DFT results

Q: What does PBE give for V_P[0] (next to 2 Al and 2 Ga) in ordered Ga₀.₈Al₀.₂P (space group No. 44) (30-atom host supercell)?
A: The average displacement of first-nearest-neighbor atoms away from the defect site is -0.197 Å and the greatest distance moved by any host atom is 0.238 Å.